First-principles data

compound; space group; functional; remark; result
RuP3; P-1; r2SCAN+rVV10//rev-vdW-DF2; not checked against measurements; "ΔGf(200 °C) in the harmonic approximation, relative to solid Ru and black P -0.583 eV per atom; ΔGf(300 °C) in the harmonic approximation, relative to solid Ru and black P -0.577 eV per atom; ΔGf(400 °C) in the harmonic approximation, relative to solid Ru and black P -0.570 eV per atom"
A15 V3Si; Pm-3n; RPBE//rev-vdW-DF2; not checked against measurements; "ΔGf(200 °C), harmonic approximation -0.442 eV per atom; ΔGf(300 °C), harmonic approximation -0.440 eV per atom; ΔGf(400 °C), harmonic approximation -0.438 eV per atom"
rhombohedral trinickel carbide; -; optB88-vdW//rev-vdW-DF2; not checked against measurements; "ΔGf(200 °C), harmonic approximation 0.033 eV per atom; ΔGf(300 °C), harmonic approximation 0.030 eV per atom; ΔGf(400 °C), harmonic approximation 0.027 eV per atom"
V6O13; C2/m; rev-vdW-DF2; "not checked against measurements; its phonons are doubtful; open d shells are described poorly without a U"; "harmonic ΔG of formation from V(s) + O2(g) at 200 °C and 1 bar O2 -2.172 eV per atom; harmonic ΔG of formation from V(s) + O2(g) at 300 °C and 1 bar O2 -2.109 eV per atom; harmonic ΔG of formation from V(s) + O2(g) at 400 °C and 1 bar O2 -2.047 eV per atom"
Zn11Co2; I-43m; optB88-vdW//rev-vdW-DF2; not checked against measurements; "ΔGf(200 °C), harmonic approximation -0.060 eV per atom; ΔGf(300 °C), harmonic approximation -0.056 eV per atom; ΔGf(400 °C), harmonic approximation -0.052 eV per atom"
AlB2-type TaB2; P6/mmm; rev-vdW-DF2; not checked against measurements; "ΔGf(200 °C), harmonic approximation -0.656 eV per atom; ΔGf(300 °C), harmonic approximation -0.655 eV per atom; ΔGf(400 °C), harmonic approximation -0.655 eV per atom"
orthorhombic diruthenium trisilicide; -; RPBE//rev-vdW-DF2; not checked against measurements; "ΔGf(200 °C), harmonic approximation -0.596 eV per atom; ΔGf(300 °C), harmonic approximation -0.596 eV per atom; ΔGf(400 °C), harmonic approximation -0.596 eV per atom"
tetragonal pentavanadium trisilicide; -; rev-vdW-DF2; not checked against measurements; "ΔGf(200 °C), harmonic approximation -0.530 eV per atom; ΔGf(300 °C), harmonic approximation -0.524 eV per atom; ΔGf(400 °C), harmonic approximation -0.518 eV per atom"
Al21Pt8; I4_1/a; rev-vdW-DF2; not checked against measurements; "ΔGf(200 °C), harmonic approximation -0.740 eV per atom; ΔGf(300 °C), harmonic approximation -0.736 eV per atom; ΔGf(400 °C), harmonic approximation -0.733 eV per atom"
platinic iodide (PtI4); Pbca; rev-vdW-DF2; not checked against measurements; "harmonic ΔG of formation from Pt(s) + I2(g) at 200 °C and 1 bar I2 -0.118 eV per atom; harmonic ΔG of formation from Pt(s) + I2(g) at 300 °C and 1 bar I2 -0.055 eV per atom; harmonic ΔG of formation from Pt(s) + I2(g) at 400 °C and 1 bar I2 0.008 eV per atom"
dirhodium trioxide(II); -; r2SCAN+rVV10//rev-vdW-DF2; not checked against measurements; "harmonic ΔG of formation from Rh(s) + O2(g) at 200 °C and 1 bar O2 -0.646 eV per atom; harmonic ΔG of formation from Rh(s) + O2(g) at 300 °C and 1 bar O2 -0.586 eV per atom; harmonic ΔG of formation from Rh(s) + O2(g) at 400 °C and 1 bar O2 -0.527 eV per atom"
tricobalt boride (Co3B); Pnma; optB88-vdW//rev-vdW-DF2; "not checked against measurements; a lower electronic state may exist"; "ΔGf(200 °C), harmonic approximation -0.170 eV per atom; ΔGf(300 °C), harmonic approximation -0.171 eV per atom; ΔGf(400 °C), harmonic approximation -0.172 eV per atom"